Calculated properties

## Ta2Se [P4/nmm], +1.6% uniaxial strain along [100]
r²SCAN results
mean density of states in a window of roughly ±0.2 eV centred on EF: 0.571 states/eV per atom

## S1 Zr1 [P4/nmm], (110)-plane biaxial strain: +0.8%
HSE12s results
mean density of states in a window of roughly ±0.2 eV centred on EF: 0.576 states/eV per atom